formula	space group	system	functional	remark	result
aqueous conversion of [Fe(SO3)(H2O)5]⁺ (octahedral, sextet, ligand bound by 1 O) to [Fe(HSO3)(OH)(H2O)4]⁺ (octahedral, sextet, ligand bound by 1 O, protonated at O)	-	balanced by liquid water; ligand, in any protonation state: sulfite	LC-ωPBE-D3(BJ)/SMD//B3LYP-D4 with no outer waters	not checked against measurements	standard Gibbs energy change (ΔG°, 25 °C) 6.8 kJ mol⁻¹
titanium	P6_3/mmc, no. 194	deformation-type intrinsic stacking fault (I2) on (0001), normal strain of +3% across the plane (positive = tensile), σ⊥ held at the resulting value and its work included	LDA on r2SCAN geometries	not checked against measurements	fault energy per unit area 308 mJ/m²
adsorbed cyclopentadiene (C5H6) on Ru(10-15)	-	-	rev-vdW-DF2	this method missed its lab check on binding energies	adsorption Gibbs free energy ΔG_ads(T, p) at T = 200 °C and p = 10 Pa, harmonic approximation -1.50 eV; adsorption Gibbs free energy ΔG_ads(T, p) at T = 300 °C and p = 10 Pa, harmonic approximation -1.23 eV; adsorption Gibbs free energy ΔG_ads(T, p) at T = 400 °C and p = 10 Pa, harmonic approximation -0.96 eV
splitting of surface-bound Mo(NH3)(PF3)2 into surface-bound Mo(NH2)(PF3)2 and one hydrogen adatom on the (001) face of beta-Mo2N terminated by molybdenum and nitrogen	-	-	harmonic transition-state theory on r2SCAN+rVV10//rev-vdW-DF2	the same calculation in rev-vdW-DF2 missed its lab check on barriers	log10 of the forward rate constant in s⁻¹ at 200 °C 3.3; log10 of the forward rate constant in s⁻¹ at 300 °C 4.9; log10 of the forward rate constant in s⁻¹ at 400 °C 6.1; log10 kb (s⁻¹ per site, unit coverages) at 300 °C -0.8
Zr(NMe2)4 adsorbed on bare RuAl(110)	-	coverage 1.00 × 10¹⁴ cm⁻², molecular state	rev-vdW-DF2	-	shortest N-Ru bond length between adsorbate and surface 2.22 Å
beta-Si3N4	P63/m	As on N's site, on the N site with 3 Si neighbours at a mean 1.74 Å, net spin 1 μB at charge -1 and 0 μB at charge -2, in a metastable form at charge -1	HISS	one charge is never the lowest (negative U); such values missed their lab check	Franck–Condon relaxation energy in charge state -1 after a vertical transition from charge state -2 0.95 eV; Huang-Rhys parameter for charge state -1, from the relaxed geometry of charge state -2 22; 1D effective phonon energy ħΩ, charge -1, -1/-2 CCD 36 meV; Franck–Condon relaxation energy in charge state -2 after a vertical transition from charge state -1 1.09 eV; Huang-Rhys parameter for charge state -2, from the relaxed geometry of charge state -1 24; 1D effective phonon energy ħΩ, charge -2, -1/-2 CCD 40 meV
LaMo6S8	R-3	r2SCAN structure	PBEsol + Boltzmann transport with a constant mean free path	the same calculation in r2SCAN missed its lab check; so anisotropic that a polycrystal's value can lie far from the mean	apparent carrier concentration from the magnitude of the mean Hall coefficient at 295 K 0.413 ×10²² cm⁻³; 295 K Hall mobility per nm of MFP 3.11 cm²/(V s)
amorphous Al2O3 with 7.2 OH per nm²	-	reaction MoCl5 → MoCl5* (between the inhibitors) at a full inhibitor layer of bis(dimethylamino)dimethylsilane (bound by SiMe2(NMe2)2 + H* → SiC4H12N* + C2H7N; 1.8 per nm²), 1.11 nm² cell, gas at 10 Pa	transition-state theory on optB88-vdW//r2SCAN+rVV10	not checked against measurements; from a constrained structure, not a true saddle; one patch of a glass that a learned potential made; the product can fall back, so it assumes a further step that takes 1 s; the slab has a lower form; the top may be a constrained point on the way into the layer; with estimated vibrations	log10 of the site-normalised net rate (s⁻¹) at 250 °C, parallel reactions not considered 0.8; log10 of the site-normalised net rate (s⁻¹) at 400 °C, parallel reactions not considered -2.9; log10 of the site-normalised net rate (s⁻¹) at 550 °C, parallel reactions not considered -5.2
Na single atom on pristine 1H-phase MoTe2 monolayer, free-standing	-	-	RPBE on r2SCAN+rVV10 geometries	the same calculation in r2SCAN+rVV10 missed its lab check	−ΔE_ads at the most stable site, relative to the free atom 0.53 eV; energy at the penetration transition state, referenced to the free atom 2.99 eV
Al atom dissolved interstitially in amorphous TiSi2O6	-	Fermi energy at midgap	PBEsol on r2SCAN geometries	not checked against measurements; a learned potential made the glass; the cell was lower at charge +2, which isn't counted	ground-state charge state 3 e
gallium nitride	P6_3mc, no. 186	In substituting for Ga at an a-type threading edge dislocation (TED), Burgers vector 1/3⟨11-20⟩, line along [0001], glide plane (1-100), core structure: 5/7 ring, one defect per 10.4 Å of line	HSE06 on r2SCAN geometries	the same calculation in r2SCAN missed its lab check in Si	segregation energy to the dislocation for charge state 0, sign chosen so that positive means attraction 0.95 eV
c-silicon	-	vacancy next to N on a lattice site (VSi–NSi), lowest formation energy configuration for each q	HSE	-	algebraically smallest eigenvalue of Pij, the elastic dipole tensor, in the 0 charge state (positive if the crystal expands) -38.0 eV; intermediate eigenvalue of the elastic dipole tensor in charge state 0 (positive for lattice expansion) -21.3 eV; largest principal value of the elastic dipole tensor in charge state 0 (positive for lattice expansion) -3.2 eV